We ran DFT (r2SCAN) on Ir5RuB4 (C2/m, monoclinic) and found that its electrons per atom (filled shells, Ru 4d) is 7.2, its band centre from the Fermi level (filled shells, Ru 4d) is -3.39 eV, its electrons per atom (filled shells, Ir 5d) is 7.8, its band centre from the Fermi level (filled shells, Ir 5d) is -3.95 eV, its electrons per atom (filled shells, B 2p) is 2.4 and its band centre from the Fermi level (filled shells, B 2p) is -5.25 eV.

When Ga9Ir3Y2 (Cmcm, orthorhombic) is calculated with DFT (r2SCAN), the electrons per atom (filled shells, Y 4d) is 2.3, the band centre from the Fermi level (filled shells, Y 4d) is -2.79 eV, the electrons per atom (filled shells, Ir 5d) is 8.0, the band centre from the Fermi level (filled shells, Ir 5d) is -3.04 eV, the electrons per atom (filled shells, Ga 4s) is 1.0 and the band centre from the Fermi level (filled shells, Ga 4s) is -6.91 eV.

When C17H11Br2NO2 (P-1, triclinic) is calculated with r²SCAN+rVV10, the electrons per atom (filled shells, C 2p) is 2.7, the band centre from the valence band top (filled shells, C 2p) is -5.10 eV, the electrons per atom (filled shells, H 1s) is 0.7, the band centre from the valence band top (filled shells, H 1s) is -5.86 eV, the electrons per atom (filled shells, O 2p) is 4.6 and the band centre from the valence band top (filled shells, O 2p) is -3.99 eV.

When SnInZn2Ir4 (P4/mmm, tetragonal) is calculated with DFT (r2SCAN), the electrons per atom (filled shells, In 5p) is 2.5, the band centre from the Fermi level (filled shells, In 5p) is -4.70 eV, the electrons per atom (filled shells, Sn 5s) is 1.3, the band centre from the Fermi level (filled shells, Sn 5s) is -9.35 eV, the electrons per atom (filled shells, Sn 5p) is 2.8 and the band centre from the Fermi level (filled shells, Sn 5p) is -5.25 eV.

We ran DFT (r2SCAN) on Ga8CoEr2 (P4/mmm, tetragonal) and found that its electrons per atom (filled shells, Er 5d) is 2.6, its band centre from the Fermi level (filled shells, Er 5d) is -3.02 eV, its electrons per atom (filled shells, Co 3d) is 8.0, its band centre from the Fermi level (filled shells, Co 3d) is -1.84 eV, its electrons per atom (filled shells, Ga 4s) is 1.1 and its band centre from the Fermi level (filled shells, Ga 4s) is -6.53 eV.

When SnIr2Y2 (C2/c, monoclinic) is calculated with DFT (r2SCAN), the electrons per atom (filled shells, Sn 5p) is 2.9 and the band centre from the Fermi level (filled shells, Sn 5p) is -3.41 eV.

When Ni3Co (Pmm2, orthorhombic) is calculated with DFT (r2SCAN), the electrons per atom (filled shells, Co 3d) is 7.7, the band centre from the Fermi level (filled shells, Co 3d) is -3.09 eV, the electrons per atom (filled shells, Ni 3d) is 8.8 and the band centre from the Fermi level (filled shells, Ni 3d) is -2.47 eV.

When PdRhLa3 (P-1, triclinic) is calculated with DFT (r2SCAN), the electrons per atom (filled shells, La 5d) is 2.1, the band centre from the Fermi level (filled shells, La 5d) is -1.78 eV, the electrons per atom (filled shells, La 4f) is 0.2, the band centre from the Fermi level (filled shells, La 4f) is -2.04 eV, the electrons per atom (filled shells, Rh 4d) is 8.3 and the band centre from the Fermi level (filled shells, Rh 4d) is -2.68 eV.

We ran DFT (r2SCAN) on Co5Fe2Ti (I4/mmm, tetragonal) and found that its electrons per atom (filled shells, Ti 3d) is 3.0, its band centre from the Fermi level (filled shells, Ti 3d) is -2.68 eV, its electrons per atom (filled shells, Fe 3d) is 6.6, its band centre from the Fermi level (filled shells, Fe 3d) is -3.42 eV, its electrons per atom (filled shells, Co 3d) is 7.8 and its band centre from the Fermi level (filled shells, Co 3d) is -2.82 eV.

We ran DFT (r2SCAN) on Nb5Se8 (P6_3/mmc, hexagonal) and found that its electrons per atom (filled shells, Nb 4d) is 4.2, its band centre from the Fermi level (filled shells, Nb 4d) is -2.68 eV, its electrons per atom (filled shells, Se 4p) is 4.3 and its band centre from the Fermi level (filled shells, Se 4p) is -3.62 eV.

When GaRu2V2 (Cmcm, orthorhombic) is calculated with DFT (r2SCAN), the electrons per atom (filled shells, Ga 4p) is 2.4 and the band centre from the Fermi level (filled shells, Ga 4p) is -3.75 eV.

We ran r²SCAN+U on MnP2O8 (C2/c, monoclinic) and found that its electrons per atom (filled shells, Mn 3d) is 4.7, its band centre from the valence band top (filled shells, Mn 3d) is -4.31 eV, its electrons per atom (filled shells, P 3p) is 1.0, its band centre from the valence band top (filled shells, P 3p) is -5.22 eV, its electrons per atom (filled shells, O 2p) is 4.8 and its band centre from the valence band top (filled shells, O 2p) is -3.10 eV.

When C20H20Cl2N4PtS4 (P-1, triclinic) is calculated with r²SCAN+rVV10, the electrons per atom (filled shells, C 2p) is 2.6, the band centre from the valence band top (filled shells, C 2p) is -5.59 eV, the electrons per atom (filled shells, S 3p) is 4.2, the band centre from the valence band top (filled shells, S 3p) is -2.84 eV, the electrons per atom (filled shells, Cl 3p) is 5.7 and the band centre from the valence band top (filled shells, Cl 3p) is -1.46 eV.

We ran DFT (r2SCAN) on Sn3Rh4Sc (I4/mmm, tetragonal) and found that its electrons per atom (filled shells, Sc 3d) is 1.8, its band centre from the Fermi level (filled shells, Sc 3d) is -3.02 eV, its electrons per atom (filled shells, Rh 4d) is 8.5, its band centre from the Fermi level (filled shells, Rh 4d) is -2.98 eV, its electrons per atom (filled shells, Sn 5s) is 1.3 and its band centre from the Fermi level (filled shells, Sn 5s) is -8.90 eV.

When InMn4C2As (P-6m2, hexagonal) is calculated with DFT (r2SCAN), the electrons per atom (filled shells, Mn 3d) is 5.6, the band centre from the Fermi level (filled shells, Mn 3d) is -2.93 eV, the electrons per atom (filled shells, In 5s) is 1.1, the band centre from the Fermi level (filled shells, In 5s) is -6.28 eV, the electrons per atom (filled shells, In 5p) is 2.3 and the band centre from the Fermi level (filled shells, In 5p) is -3.93 eV.

We ran r²SCAN+rVV10 on Rb3AcU2Te6 (C2/m) and found that its electrons per atom (filled shells, Rb 4p) is 6.0, its band centre from the valence band top (filled shells, Rb 4p) is -12.15 eV, its electrons per atom (filled shells, Ac 6d) is 1.9, its electrons per atom (filled shells, Ac 5f) is 0.4, its band centre from the valence band top (filled shells, Ac 5f) is -3.26 eV and its electrons per atom (filled shells, U 6d) is 1.9.